crystal, case, method, remark, 0 K thermochemical threshold energy [eV]
the gas-phase dissociative ionization e⁻ + i-C3F7I → CF3CFI + CF3⁺ + 2 e⁻, parent molecule: heptafluoro-2-iodopropane, ωB97M-V//ωB97X-D3(BJ), -, 12.72
gas-phase ion-pair formation e⁻ + ZrCp2 → ZrCp⁺ + Cp⁻ + e⁻, -, PBE0-D3(BJ)//ωB97X-D3(BJ), not checked against measurements, 8.47
dipolar dissociation (DD) channel e⁻ + SiOI → O⁻ + [SiI]⁺ + e⁻ (gas phase), -, B2GP-PLYP-D3(BJ)//ωB97X-D3(BJ), not checked against measurements, 11.43
gas-phase dissociative electron attachment e⁻ + SiHMe(OEt) → SiH(OEt)⁻ + CH3, -, B2GP-PLYP-D3(BJ)//ωB97X-D3(BJ), not checked against measurements, 1.93
gas-phase electron-impact dissociative ionization WClBr4 + e⁻ → Br⁺ + WClBr3 + 2e⁻, -, PBE0-D3(BJ)//ωB97X-D3(BJ), not checked against measurements, 13.86
the gas-phase dissociative ionization e⁻ + BEtCl → BEt⁺ (rearranged) + Cl + 2 e⁻, -, ωB97M-V//ωB97X-D3(BJ), not checked against measurements, 12.55
fragmentation of a free MoBr molecule into the Mo⁻ anion and atomic bromine upon electron capture, -, CCSD(T)//ωB97X-D3(BJ), "not checked against measurements; includes a large, rough spin-orbit shift", 2.46
the gas-phase dissociative ionization e⁻ + Zn(OH)(iPr-amd) → Zn(OH)⁺ + iPr-amd + 2 e⁻, "iPr-amd: N,N'-diisopropylacetamidinato", B2GP-PLYP-D3(BJ)//ωB97X-D3(BJ), not checked against measurements, 12.52
gas-phase dissociative ionization e⁻ + Ru(allyl)2(CO)2 → Ru(allyl)2(CO)⁺ + CO + 2 e⁻, -, r2SCAN-D4//ωB97X-D3(BJ), not checked against measurements, 8.71
dissociative electron capture by gaseous TaCl4(OSiH3) to form the TaCl4⁻ anion and neutral SiH3O, -, ωB97M-V//ωB97X-D3(BJ), not checked against measurements; a ground state's spin is unsure, 2.70
gas-phase dissociative ionization e⁻ + nPrNH2 → CH3CH2CH2NH + H⁺ + 2 e⁻, parent molecule: propylamine, r2SCAN-D4//ωB97X-D3(BJ), -, 17.57
gas-phase dissociative electron attachment e⁻ + AlMeCl2 → AlMeCl + Cl⁻, -, B2GP-PLYP-D3(BJ)//ωB97X-D3(BJ), not checked against measurements, 1.54